{"formula": "ZnPbTi₄N₂", "sg": "P6̄m2", "case": "under biaxial strain of +0.8% in the (0001) plane", "xc": "CHGNet 0.3.0 (machine-learned potential)", "cell volume per atom [Å^3/atom]": 14.5}
{"formula": "Cu₂CdSnTe₄", "sg": "I4̄2m", "xc": "BEEF-vdW", "enthalpy of formation [eV/atom]": -0.22}